| formula | case | theory | remark | work function Φ of the adsorbate/substrate system [eV] |
|---|---|---|---|---|
| clean Pt(111) | reacted GaMe3 (split into CH3Ga (on Pt) and 2 × CH3 (on Pt)), areal coverage of 0.94 per square nanometer | r2SCAN on r2SCAN+rVV10 geometries | other products may be lower | 4.82 |